First-principles data

nitrogen incorporated in place of oxygen in an amorphous oxide of In, Ga and Zn in the atomic ratio 1:2:1, on a fourfold-coordinated O site with Zn (1.93, 1.94, 2.01 Å) and Ga (2.02 Å) neighbors in the pristine host | HSE06 hybrid DFT (remark: a learned potential made the glass; not checked against measurements, and a related check on crystals missed; the RPA puts such levels lower in energy; one site in one model) | (+1/-1) level's depth below the conduction band minimum 0.89 eV
F on O's site in amorphous InGaZnO4 (cooled at 270 K/ps), at an O site originally bonded to Ga at 1.82 Å, In at 2.13 Å, In at 2.18 Å | r2SCAN meta-GGA (remark: a learned potential made the glass; not checked against measurements; one site in one model; in a larger cell the conduction band may take its electrons) | (+1/-1) level's depth below the conduction band minimum -0.72 eV
O at an interstitial site in amorphous In-Ga oxide (In:Ga = 1:1 at. ratio), at a site where it rests at charge 0 as a peroxide ion, with O bonded to Ga at 1.96 Å, Ga at 2.01 Å, and O bonded to Ga at 1.89 Å | DD-PBE0 (remark: a learned potential made the glass; not checked against measurements, and a related check on crystals missed; one site in one model) | (0/-2) level's depth below the conduction band minimum 1.32 eV | (0/-2) level relative to the valence band maximum 2.20 eV
+2 charged peroxide defect (self-trapped holes) in amorphous indium gallium zinc oxide (In:Ga:Zn = 3:2:1), within a few Å of an O site at E_V, initial d(O–In) = 2.01, 2.04, 2.11 Å | r2SCAN meta-GGA (remark: a learned potential made the glass; not checked against measurements, and a related check on crystals missed; one site in one model) | (+2/0) level's depth below the conduction band minimum 1.19 eV | (+2/0) level relative to the valence band maximum 0.14 eV